Calculated properties

BaPtSn (P213) by PET-MAD-S 1.6 (machine-learned potential) => volume 30.5 Å³ per atom
Zn₂Ni₄CoFeC₂ (I4/mmm, no. 139) by PET-OMat-S (machine-learned potential) => lowest optical phonon at the zone centre (negative if imaginary) 83.17 cm⁻¹
NbMo3S3Se5 (P3m1), at 1 GPa by rev-vdW-DF2 => volume 19.4 Å³ per atom
AlB₃P₃As (Cm, no. 8) by PET-OMat-S (machine-learned potential) => bulk modulus 118 GPa
ordered HfCuGe₀.₅Si₀.₅As (P4̄m2, no. 115) by hybrid DFT (HSE06) => density of states within about 0.2 eV of the Fermi level 0.116 states/eV per atom
Nb2CuAl3 (R-3m) by N12 => elastic constant C44 148.3 GPa, Poisson's ratio (Hill average) 0.149, longitudinal speed of sound in a polycrystal 7.632 km/s, transverse speed of sound in a polycrystal 4.901 km/s, elastic Debye temperature 654.4 K
PbSnGe₂ (Pmc2₁, no. 26) by MACE-MPA-0 (machine-learned potential) (remark: without LO-TO splitting) => highest zone-center phonon 180 cm⁻¹
Ba2PdNiSb2 (P-6m2) by PBEsol+SOC => magnetic moment 0.05 μB per atom
GdNiO2 (P4/mmm) by mBEEF => magnetic moment 1.99 μB per atom
WVGe₄ (C2/m, no. 12) by DFT (r2SCAN) => volume 14.8 Å³ per atom
TlLaSeTe (P6̄m2, no. 187), (0001) plane strained biaxially by -1.6% by DFT (LDA) => calculated band gap 1.31 eV
Ir2Si (Fm-3m) by AM05 => density of states within about 0.2 eV of the Fermi level 0.841 states/eV per atom, mean Fermi velocity 6.418 10⁵ m/s